First-principles data

At the r²SCAN level, tetragonal TiLaAsO (space group P4/nmm) shows a quadrupole coupling size (Ti) of 31.9 MHz, a highest NQR line (Ti) of 6.83 MHz, a field gradient Vzz (As) of 2.05 ×10²¹ V/m², a field gradient's asymmetry (As) of 0.00, a quadrupole coupling size (As) of 15.5 MHz and a highest NQR line (As) of 7.73 MHz.

According to r2SCAN+rVV10, tetragonal ZnPdBaSb2 (space group P4/nmm) has a quadrupole coupling size (Pd) of 47.7 MHz, a highest NQR line (Pd) of 14.3 MHz, a field gradient Vzz (Zn) of -0.51 ×10²¹ V/m², a field gradient's asymmetry (Zn) of 0.00, a quadrupole coupling size (Zn) of 1.49 MHz and a highest NQR line (Zn) of 0.447 MHz.